near-interface V_In in a pseudomorphic In0.5Ga0.5As/InP(001) heterostructure, 6.7-Å depth into InP relative to interface 1, bonded to 4 P atoms | HISS (remark: one site in one model; shallow levels aren't counted; the defect moves or rebonds away from this site) | most stable defect charge state with the Fermi energy at the valence-band maximum of In0.5Ga0.5As 3 e | stable charge state at the CBM of In0.5Ga0.5As -3 e